{"compound": "Sc5Ga2Si", "space_group": "Fmmm, #69", "system": "Mg at the Sc position (MgSc) (11-fold site), 1 in every 20 substituted", "method": "r²SCAN", "substitution energy [eV]": 0.70}
{"compound": "AuCu", "space_group": "Pmma, #51", "system": "Pd at the Au position (PdAu), 1 in every 16 substituted", "method": "GGA-PBEsol", "substitution energy [eV]": -0.26}
{"compound": "Ba2Mg4InGa3", "space_group": "P-4m2, #115", "system": "Zn at the Mg position (ZnMg) (site 2 of 3), 1 in every 16 substituted", "method": "PET-OMAD-S (machine-learned potential)", "substitution energy [eV]": 0.02}
{"compound": "As2Te3", "space_group": "P-1, #2", "system": "P at the As position (PAs), 1 in every 14 substituted", "method": "MACE-MPA-0+D3(BJ) (machine-learned potential)", "substitution energy [eV]": 0.47}
{"compound": "HfNi4Al3", "space_group": "R-3m", "system": "Ge substituting for Al (8-fold site), 1 in 12", "method": "r2SCAN+SOC", "remark": "doubtful: it includes the strain energy of another functional's geometry", "substitution energy [eV]": 1.27}
{"compound": "Cu2CdGeS4", "space_group": "I-42m", "system": "B substituting for Ge, 1 in 4", "method": "r²SCAN", "substitution energy [eV]": 0.46}
{"compound": "In6Ga2As5Sb3", "space_group": "Pm, #6", "system": "Si at the As position (SiAs) (site 3 of 5), 1 in every 10 substituted", "method": "DFT-LDA", "remark": "doubtful: it includes the strain energy of another functional's geometry", "substitution energy [eV]": 1.11}
{"compound": "Cd7Se2Te5", "space_group": "R3m, #160", "system": "Au at the Cd position (AuCd) (site 4 of 7), 1 in every 21 substituted", "method": "GGA-PBEsol", "substitution energy [eV]": 1.82}